Simulation summary

Calculations on Sc6RuCu (space group #139) with r2SCAN meta-GGA yield a net magnetic moment μ of 0.00 μB/atom.
Calculations on Ni12Al3Ge (space group #123) with r2SCAN meta-GGA yield a Bader partial charge averaged over Ni sites of -0.53 e, a Bader partial charge averaged over Al sites of 2.05 e and a Bader partial charge averaged over Ge sites of 0.22 e.
With r2SCAN+rVV10, we obtain for C16H12FIO3S (space group #2) a hull distance of 250 meV per atom, a cohesive energy of 5.05 eV atom⁻¹, a ρ of 1.95 g/cm^3 and a ΔEf with SOC of -0.190 eV atom⁻¹.
Calculations on Mg2Pd9Ag (space group P4/mmm) with r2SCAN meta-GGA yield a Bader partial charge averaged over Mg sites of 1.62 e, a Bader partial charge averaged over Pd sites of -0.38 e and a Bader partial charge averaged over Ag sites of 0.17 e.
With r2SCAN+U, we obtain for Ag2Ni2O5 (space group Fmmm) a first-neighbor distance r(Ni–O) of 1.90 Å and a first-neighbor distance r(Ag–O) of 2.13 Å.
Calculations on Na2LiTaS4 (space group #111) with r2SCAN+rVV10 yield a first-neighbor distance r(Ta–S) of 2.28 Å, a first-neighbor distance r(Li–S) of 2.48 Å and a first-neighbor distance r(Na–S) of 2.82 Å.
With r2SCAN meta-GGA, we obtain for CoNi3 (space group #44) a cobalt site moment of 2.03 μ_B. Experiment gives CoNi3 (Fm-3m) an ordered moment of 1.9 μB (for Co, neutron diffraction).
With r2SCAN meta-GGA, we obtain for ScRhZn11 (space group #12) an atomic volume of 14.8 A^3/atom.